Simulation summary

Compound; Space group; Case; Theory; Remark; Result
ThGa2; P6/mmm; +1.5% biaxial strain in the (0001) plane; PET-OMat-S (machine-learned potential); -; "energy relative to the unstrained cell 4.819 meV/atom; mean in-plane stress, positive in tension 2.143 GPa"
HfTiCl8; P2; +3% uniaxial strain along [001]; optB88-vdW; -; "energy relative to the unstrained cell 1.213 meV/atom; uniaxial stress, positive in tension 0.467 GPa"
PbSi5C6; P3m1; +0.8% biaxial strain in the (10-10) plane; PET-MAD-S 1.6 (machine-learned potential); -; "energy relative to the unstrained cell 2.171 meV/atom; mean in-plane stress, positive in tension 3.547 GPa"
BaSrTi2O6; Amm2; +1% uniaxial strain along [100]; rigid-ion Morse (force field); doubtful; "energy relative to the unstrained cell 0.595 meV/atom; uniaxial stress, positive in tension 1.460 GPa"
Ge2Sc2Te5; P-3m1; +2.4% biaxial strain in the (0001) plane; rVV10; -; "energy relative to the unstrained cell 8.153 meV/atom; mean in-plane stress, positive in tension 1.772 GPa"
BAs; P6_3/mmc; -1% biaxial strain in the (0001) plane; DFT (LDA); -; "energy relative to the unstrained cell 5.566 meV/atom; mean in-plane stress, positive in tension -5.103 GPa"
Zr2WGe6; C222; +3% shear strain between [100] and [010]; PET-OMat-S (machine-learned potential); -; "energy relative to the unstrained cell 4.238 meV/atom; shear stress 2.611 GPa"
MgAl2O4 spinel; Fd-3m; -1.5% biaxial strain in the (001) plane; DFT-PBEsol; -; "energy relative to the unstrained cell 3.590 meV/atom; mean in-plane stress, positive in tension -3.887 GPa"
NiSe; P4_2/mmc; +1.5% uniaxial strain along [001]; PET-OMat-S (machine-learned potential); -; "energy relative to the unstrained cell 1.237 meV/atom; uniaxial stress, positive in tension 1.423 GPa"
fluorite MgF2; Fm-3m; -3% uniaxial strain along [110]; PET-OMAD-S (machine-learned potential); -; "energy relative to the unstrained cell 1.245 meV/atom; uniaxial stress, positive in tension -1.420 GPa"
Hf3CoRu2B3; Amm2; +2% biaxial strain in the (100) plane, other dimensions held; MACE-MPA-0 (machine-learned potential); -; "energy relative to the unstrained cell 15.58 meV/atom; mean in-plane stress, positive in tension 9.333 GPa"
rocksalt InN; Fm-3m; +1.5% uniaxial strain along [001], other dimensions held; DFT-r2SCAN; -; "energy relative to the unstrained cell 2.245 meV/atom; uniaxial stress, positive in tension 4.015 GPa"